Within MACE-MPA-0+D3(BJ) (machine-learned potential), SnSrTeO<sub>6</sub> (space group P312) is found to have an elastic constant C44 of 35.72 GPa, a Poisson's ratio (Hill average) of 0.291, a longitudinal speed of sound in a polycrystal of 5.241 km/s, a transverse speed of sound in a polycrystal of 2.848 km/s and an elastic Debye temperature of 384.5 K. A neutral P monovacancy in RhNbP (space group Pnma) (24 atoms/cell) was studied in r2SCAN, where its density of states within about 0.4 eV of the Fermi level equals 0.531 states/eV per atom. Within r2SCAN-L, a neutral Mg monovacancy in TlHgYMg (space group F-43m) (vs. pure elements, 32 atoms/cell) (remark: doubtful: it includes the strain energy of another functional's geometry) is found to have a formation energy of 0.87 eV. A (11-20) slab of Mg<sub>2</sub>SeTe (space group P3m1) (film thickness 8.8 Å) was studied in HISS, where its electron affinity equals 3.01 eV.